We ran r²SCAN+U on BaSrMn2O5 (barium strontium manganese oxide) (P4/mmm) (temperature: 300 K) and found that its phonon thermal conductivity along the a axis is 10 W/(m K), its b-axis lattice thermal conductivity is 10 W/(m K) and its κL along c is 5.7 W/(m K).
When MgHgCd2Se4 (I-42m) (at 300 K) is calculated with r²SCAN+rVV10, the lattice heat conductivity is 1.4 W/(m K), the phonon thermal conductivity of the isotopically pure crystal is 1.4 W/(m K), the κL at 100 nm grain size is 0.89 W/(m K), the phonon thermal diffusivity Dph is 0.96 mm²/s, the isochoric volumetric heat capacity is 1.42 MJ/(m³ K) and the anharmonic phonon linewidth as a percentage of phonon frequency (weighted by heat capacity) is 3.6.
We ran r²SCAN on Zr5Te4 (I4/m) (at 600 K) (remark: metallic, and in good metals electrons carry most of the heat; by r2SCAN, their part is 8.9 W/(m K) at 300 K; the lattice part leaves out scattering by electrons, so may be too high) and found that its phonon thermal conductivity along the a axis is 2.1 W/(m K), its b-axis lattice thermal conductivity is 2.1 W/(m K) and its κL along c is 3.4 W/(m K).
We ran r²SCAN+rVV10 on Al2BiP (aluminum bismuth phosphide) (I-42d) (temperature: 600 K) and found that its lattice heat conductivity is 9.5 W/(m K), its phonon thermal conductivity of the isotopically pure crystal is 9.5 W/(m K), its κL at 100 nm grain size is 3.3 W/(m K), its phonon thermal diffusivity Dph is 6.0 mm²/s, its isochoric volumetric heat capacity is 1.58 MJ/(m³ K) and its anharmonic phonon linewidth as a percentage of phonon frequency (weighted by heat capacity) is 1.4.